Simulation summary

amorphous In-Zn oxide (In:Zn = 1:1), O atom (bonded to 3 In and 1 Zn; 3.89 Å from the defect) at interstitial H (charge -1; as H on metal; nearest metals In at 1.8 Å, In at 1.9 Å, Zn at 2.9 Å, Zn at 3.0 Å and Zn at 3.2 Å)
functional: r²SCAN
remark: such values missed their lab check; a learned potential made the glass; usually not the lowest form at this charge
quadrupole coupling C_Q of ¹⁷O: 2.66 MHz
field-gradient asymmetry η: 0.77

unmodified (-111) face of monoclinic-phase ZrO2, reaction Zr* + 2 GaCl3(g) → [2 Ga in Zr's place, with 2 Cl adsorbed]* + ZrCl4(g) at a top Zr atom (originally bonded to 6 O), A = 1.33 nm² per surface cell
functional: RPBE//r²SCAN+rVV10
remark: not checked against measurements
reaction energy of the conversion: 0.24 eV

(100)-oriented orthorhombic Hf0.5Zr0.5O2 on amorphous SiO2, Zr atom (bonded to 7 O at 1.99 to 2.71 Å; 6.9 Å from the defect's centre; 1.3 Å into the orthorhombic Hf0.5Zr0.5O2 from the interface) at interstitial H (charge +1; 1.0 Å into the amorphous SiO2 from the interface) in a stack
functional: HSE06 ΔSCF
remark: atoms' shifts narrowly missed their lab check; one small model of the interface; the alloy is an ordered stand-in
core-level Zr 3d binding-energy shift (relative to the same atom without the defect): 0.14 eV

net reaction MoF6 (gas) + 7/2 SiH2I2 (gas) ⟶ MoSi2 (solid) + 3/2 SiF4 (gas) + 7 HI (gas)
functional: optB88-vdW//rev-vdW-DF2
remark: this method missed its lab check, putting depositions too far uphill
electronic reaction energy: -2.76 eV
reaction free energy with each gas at 1 bar (200 °C): -5.16 eV
reaction free energy with each gas at 1 bar (300 °C): -5.60 eV
reaction free energy with each gas at 1 bar (400 °C): -6.04 eV

(110)-oriented copper with 8.4 × 10¹⁴ sulfur atoms/cm² added to its bare surface, recoil ejection of S from the surface, single trajectory, topmost S bonded to 4 Cu atoms of the slab and given 6.292 eV of kinetic energy along the outward normal, 0.72 nm² supercell, T = 0 K
functional: r²SCAN molecular dynamics
rise of the S (at 96.49 fs): 3.50 Å
rise of the S (at 133.91 fs): 4.05 Å

monoclinic hafnia, W–O complex (W_Hf–O_i), charge +1, spin 1/2, about C1 symmetry, nucleus: O with 3 Hf at 2.05 to 2.11 Å, 4.35 Å from the atom with the most spin
functional: HSE
remark: this charge is never the stable one
principal ¹⁷O hyperfine value (smallest in size): -2.24 MHz
principal ¹⁷O hyperfine value (middle in size): -2.35 MHz
principal ¹⁷O hyperfine value (largest in size): -11.0 MHz
core-polarization part of the isotropic ¹⁷O hyperfine coupling: 2.25 MHz

aluminum arsenide, C–H complex (C_As–H_i), charge -2, atom: Al with 1 H at 1.79 Å, 1 C at 2.02 Å, 3 As at 2.53 to 2.74 Å and 1 Al at 2.79 Å, 1.8 Å from the defect
functional: r²SCAN
Bader charge of Al (ground state): 2.11 e
change in the Bader charge of Al (from the perfect crystal): 0.12 e

Ni(cyclo[CCHCHCHCH]) adsorbed on Al-terminated NiAl(100)
functional: RPBE//rev-vdW-DF2
remark: the same calculation in rev-vdW-DF2 missed its lab check
formation energy (against Ni(s), CH4(g) and H2(g)): 5.60 eV

amorphous oxide with a metal composition of In:Ga:Zn = 2:3:1, O atom (bonded to 3 Ga at 1.88 to 1.89 Å), no defects, quench #3
functional: r²SCAN with semicore states
remark: such values missed their lab check; a learned potential made the glass
quadrupole coupling C_Q of ¹⁷O: 5.63 MHz

the reaction TaH3(cyclo[CCHCHCHCH])(Cp)* → TaH3(Cp)* + cyclo[CCHCHCHCH]* on N-terminated ε-TaN(10-11)
functional: harmonic transition-state theory on optB88-vdW//rev-vdW-DF2
remark: the same calculation in rev-vdW-DF2 missed its lab check on barriers; the saddle has no imaginary mode on a rigid slab; the barrier may be too low, as DFT didn't follow the whole path
log10 of the backward rate constant in s⁻¹ (300 °C, per site at unit coverages): 0.8

silicon, Al–Te complex (AlSi–TeSi), total spin moment of 0 μB in the +1 charge state and 1 μB in the 0 charge state
functional: HISS
remark: depends on the cell's size; such values missed their lab check
vertical photoionization energy (electron release from charge 0): 0.10 eV
vertical emission energy if radiative (hole capture at charge 0): 1.32 eV
vertical photoionization energy (hole release from charge +1): 1.38 eV

Cl on O's site in amorphous In-Ga-Zn oxide (In:Ga:Zn = 2:1:1)
functional: DD-PBE0
remark: a learned potential made the glass; not checked against measurements; the sites that gave a value needn't be typical
standard deviation over sites of the Fermi level, counted upwards from the conduction band minimum, at which the ion takes two electrons and parts into a neutral O vacancy and a distant ion (charge +1): 0.26 eV

a-CaMgSi2O6, reaction Mg-O + NH3 → Mg-NH2 + H-O of one molecule with one Mg-O bond, at one 2.1 Å bond picked for a low transition state, with the attacked Mg bonded to 5 O, and the leaving O to 1 Si, 2 Mg and 1 Ca at angles of 94°, 96° and 163° to the bond
functional: r²SCAN+rVV10
remark: a learned potential made the glass; other bonds change too
zero-point correction to the energy of the molecule beside the bond before it reacts (relative to the free gas and the empty glass): 0.15 eV
zero-point correction to the transition-state energy (relative to the free gas and the empty glass): 0.02 eV
zero-point correction to the reaction energy (from the free gas and the empty glass): 0.05 eV

rhenium interfacial diffusion at the coincidence-lattice interface of Mo(110) against Si3N4(0001) in its β phase, 15:2 heterointerface supercell, azimuthal angle 19.5°, misfit strain of 3.6% and 1.5% accommodated in Si3N4
functional: GGA-PBEsol
remark: the same calculation in r2SCAN missed its lab check; an idealized interface
migration barrier of the pair of substitutional Re and a vacancy on Mo sites (along [-111]): 2.98 eV
migration barrier of the pair of substitutional Re and a vacancy on Mo sites (along [1-12]): 2.98 eV
migration barrier of the Re interstitial or interstitialcy (along [-111]): 4.93 eV
migration barrier of the Re interstitial or interstitialcy (along [1-12]): 4.54 eV

SiO2(101) (α-cristobalite, 4.9 single silanols/nm²), reaction B-O-H* + GaMe3 → B-O-GaMe2* + CH4 (next cycle's ligand exchange; following O-H* + BCl3 → O-BCl2* + HCl and then O-BCl2* + H2O → O-BCl(OH)* + HCl and then O-BCl(OH)* + H2O → O-B(OH)2* + HCl; the grafted B is bonded to one O of the surface), lateral cell size 1.63 nm²
functional: r²SCAN+rVV10
remark: not checked against measurements
adsorption energy before reaction (negative if bound): -0.87 eV
reaction energy (from the separated reactants to the separated products): -1.19 eV
reaction energy (from the separated reactants to the separated products, at the best site found): -1.81 eV
reaction energy (from the separated reactants to the adsorbed products, before desorption): -1.39 eV
desorption energy of the gaseous product: 0.20 eV

CH2CH2OH adsorbed on Rh(111) precovered with 2.5 Me-amd per nm², 1.57 nm² cell, Me-amd: N,N'-dimethylacetamidinate
functional: r²SCAN+rVV10//rev-vdW-DF2
remark: the same calculation in rev-vdW-DF2 missed its lab check on clean surfaces; the slab's lower magnetic state isn't used
formation energy (against CH4(g), H2O(g) and H2(g)): 1.48 eV

dissociation of adsorbed N2H4 into 2 adsorbed NH2 on Ru(10-15) with 5.9 preadsorbed C2H5 per nm², lateral cell area: 1.35 nm²
functional: rev-vdW-DF2
remark: this method missed its lab check on clean surfaces' barriers; the layer has a lower arrangement that the search missed; the layer rearranges into a higher form than its reference, and a lower one may exist; the search may have missed a lower arrangement of the layer; any barrier to entering the layer is left out
energy of the transition state relative to the gas-phase reactant: -0.31 eV

4H-silicon carbide (space group P63mc), Be incorporated on the Si sublattice (BeSi), 4H polytype, charge 0, spin 1, on the hexagonal site of Si, about Cs symmetry, nucleus: C with 4 Si at 1.89 to 1.91 Å, 3.01 Å from the atom with the most spin, mean of 2 alike
functional: HSE
principal ¹³C hyperfine value (smallest in size): 1.19 MHz
principal ¹³C hyperfine value (middle in size): 1.40 MHz
principal ¹³C hyperfine value (largest in size): 12.0 MHz
core-polarization part of the isotropic ¹³C hyperfine coupling: -4.02 MHz

the gas-phase protolysis MoO2Cl2 + HBr → MoO2BrCl + HCl
functional: transition-state theory with Eckart tunneling on PW6B95-D3(BJ)//ωB97X-D3(BJ)
remark: the same calculation in ωB97M-V missed its lab check on rates
log10 of the rate constant in cm³ molecule⁻¹ s⁻¹ (100 °C, high-pressure limit): -20.9
log10 of the rate constant in cm³ molecule⁻¹ s⁻¹ (200 °C, high-pressure limit): -19.3
log10 of the rate constant in cm³ molecule⁻¹ s⁻¹ (300 °C, high-pressure limit): -18.2
log10 of the rate constant in cm³ molecule⁻¹ s⁻¹ (400 °C, high-pressure limit): -17.4

amorphous sp²-bonded BN, reaction B-N + H2 → B-H + H-N of one molecule with one B-N bond, at one 1.51 Å bond picked for a low transition state and for a low product, with the attacked B bonded to 3 N, and the leaving N to 3 B at angles of 105° and 135° to the bond
functional: transition-state theory on r²SCAN+rVV10
remark: not checked against measurements; the glass is a bond-switching model; may be several orders of magnitude too high; no tunnelling or back reaction
log10 of the rate constant in s⁻¹ (once the molecule is beside the bond, 25 °C): -3.5
log10 of the rate per bond in s⁻¹ (in equilibrium with the gas at 1 bar, 25 °C): -12.1

boron arsenide (space group F-43m), Ge on B's site at the B core of the 90° Shockley partial, Burgers vector 1/6⟨112⟩, line along ⟨110⟩, glide plane (111), core structure: glide set, with the double-period reconstruction, one defect per 13.5 Å of line
functional: r²SCAN
remark: this method missed its lab check in Si; the clean dislocation would itself be charged; includes the potential of a charged line, which depends on the cell
binding energy to the dislocation (positive if they attract, charge +1): 1.56 eV

the reaction Hf(CH3O)(MeCp)2(CH3)* → Hf(MeCp)2(CH3)* + CH3O* on Hf/N-terminated HfN(100)
functional: optB88-vdW//rev-vdW-DF2
remark: the same calculation in rev-vdW-DF2 missed its lab check
activation barrier from the adsorbed reactant: 1.00 eV
energy of the transition state relative to the gas-phase reactant: -1.52 eV

tetragonal PbTiO3 (space group P4mm), Pt on Ti's site, with the pure elements as reservoirs
functional: r²SCAN with HSE06 band edges
remark: not checked against measurements
formation energy with Fermi level in mid gap: 9.18 eV
most stable charge with Fermi level in mid gap: 0.00 e

unsupported 6-cation-layer (111) slab cleaved from ferroelectric o-Hf0.5Zr0.5O2 (Pca21), polar axis c, Hf and Zr in alternate planes, with 1 × (OH⁻ added on the positive face and H⁺ added on the negative face), doped with 1 Si for Hf per 45 Å² cell, dopants in the outermost cation layer at the polarization's negative face
functional: PBEsol on r²SCAN+rVV10 geometries
remark: not checked against measurements; includes a lasting rearrangement of the host
solution energy (taking up α-cristobalite and giving off monoclinic HfO2): 0.558 eV per Si

bare zinc-blende ZnS(110), etch step *Zn + *SH + HCl(g) → *Zn-Cl + H2S(g) (HCl turning SH into H2S; once the site has reacted with 1 HCl), 1.22 nm² cell
functional: HSE06-D3(BJ)//r²SCAN+rVV10
remark: not checked against measurements; the product is barely a minimum
reaction energy (from the separated reactants to the adsorbed products, before desorption): 0.16 eV

β-Si3N4(0001) with 6.0 OH and 6.0 NH per nm², band of the bend of OH bonded to Si (mixed with the Si-O stretch of OH bonded to Si; the lower in wavenumber of 2 such; one mode per cell) at the reacting site after the step O-H* + HfCl4 → O-HfCl3* + HCl, 1.5 nm² cell
functional: HSE06-D3(BJ)
remark: such values missed their lab check in r2SCAN+rVV10; the product may have lower forms
harmonic wavenumber: 853 cm-1

amorphous In-Zn oxide (In:Zn = 1:5), O atom (neighbours Zn at 1.99 Å (which has 4 O), Zn at 2.02 Å (4 O), Zn at 2.05 Å (4 O), Zn at 2.20 Å (4 O)), defect-free, quenched sample 5, 1 eV broadening, energy scale calibrated to ZnO's measured peak
functional: LAK with a full core hole on r²SCAN geometries
remark: not checked against measurements; a learned potential made the glass
peak cross-section of the O K-edge absorption (1st of 3 peaks): 1.03 Mb
peak cross-section of the O K-edge absorption (2nd of 3 peaks): 1.05 Mb
peak cross-section of the O K-edge absorption (3rd of 3 peaks): 0.45 Mb

amorphous oxide with a metal composition of In:Ga:Zn = 1:3:2, O atom (neighbours Ga at 1.87 Å (which has 4 O), Ga at 1.88 Å (4 O), In at 2.16 Å (5 O); 2.72 Å from the defect) at an O vacancy (charge +2; the missing O was bonded to 2 In and 1 Ga; nearest metals In at 2.2 Å, Ga at 2.8 Å, In at 3.0 Å, Zn at 3.2 Å and Ga at 3.3 Å)
functional: LAK ΔSCF on r²SCAN geometries
remark: not checked against measurements; a learned potential made the glass; without the cell's charged background, about 0.2 eV higher per unit of positive charge
core-level O 1s binding-energy shift (relative to its element's mean in the defect-free film): 0.74 eV

Ta (space group P42/mnm), H migration by the interstitial mechanism
functional: r²SCAN+rVV10 on rescaled r²SCAN geometries
remark: the same calculation in r2SCAN missed its lab check on activation energies
migration barrier for diffusion in three dimensions (without zero-point energy): 0.53 eV
migration barrier for diffusion in three dimensions (with zero-point energy from r2SCAN): 0.53 eV

aqueous cleavage of the Si-O bond of Si(OH)3-OGe(OH)3 (a cluster model of SiGe's oxide) by two HF, associative reaction path, 1 M etchant as a preformed complex, 3 added explicit waters
functional: ωB97M-V/SMD//B3LYP-D4
remark: this method missed its lab check; a lower path may exist
Gibbs energy barrier at 25 °C (largest rise from the reactants or any minimum reached first): 51.0 kJ/mol
log10 of the Eyring rate per bond in s⁻¹ (25 °C, 1 mol/L of preassociated etchant): 3.9

clean MgO(100), surface Mg atom (bonded to 5 O, and to N of the adsorbate; 0.2 Å above the adsorbate-free surface's top heavy atom; one of 3 alike) beside intact adsorbed Sn(NMe2)4, coverage 0.71 × 10¹⁴ cm⁻²
functional: r²SCAN+rVV10
shortest bond length Mg-O: 2.07 Å
longest bond length Mg-O: 2.26 Å
bond length Mg-N (to the adsorbate): 2.27 Å

hydroxylated rutile SnO2(110) with 4.7 terminal OH and 4.7 bridging OH per nm², reaction O-H* + Sn(NEtMe)4 → O-Sn(NEtMe)3* + HNEtMe (first ligand exchange), lateral cell area of 1.29 nm²
functional: r²SCAN+rVV10
remark: crowded by its periodic images; other bonds change too; sensitive to the slab's thickness
Bader charge of the reacting O atom at the transition state: -1.29 e
Bader charge of the reacting H atom at the transition state: 0.60 e
Bader charge of the reacting Sn atom at the transition state: 2.14 e
Bader charge of the reacting N atom at the transition state: -1.18 e